Simulation summary

formula	system	functional	remark	result
adsorbed cyclo[CH2CH2CH2CH2CH2CH2CH2CH] on η2-phase CuAl(001) with Al/Cu termination (lattice axes ordered b < c < a)	-	rev-vdW-DF2	-	nearest surface Al distance from adsorbate C 2.05 Å; length of the longest C-C bond within the adsorbed species 1.54 Å
adsorbed CHCHCHC on θ-CuAl2(101) with mixed Al/Cu termination	-	rev-vdW-DF2	-	nearest surface Al distance from adsorbate C 1.94 Å; nearest surface Cu distance from adsorbate C 2.16 Å; length of the longest C-C bond within the adsorbed species 1.43 Å; maximum C-H bond length within the adsorbate 1.10 Å
CH2C adsorbate on Al-terminated Al3Ti(110) bearing 10.7 C atoms nm⁻²	1.4 nm² cell	rev-vdW-DF2	the surface itself rearranges; the layer rearranges into a lower form than its reference; the layer has a lower arrangement that the search missed; may include a further rebuilding of the surface	nearest surface Al distance from adsorbate C 2.00 Å; nearest surface Ti distance from adsorbate C 2.10 Å; intramolecular C–C bond length of the adsorbed species 1.48 Å; maximum C-H bond length within the adsorbate 1.12 Å
CH3C(CH3)CH3 adsorbed on the Al-terminated NiAl(100) surface	-	rev-vdW-DF2	-	nearest surface Al distance from adsorbate C 2.07 Å; intramolecular C–C bond length of the adsorbed species 1.53 Å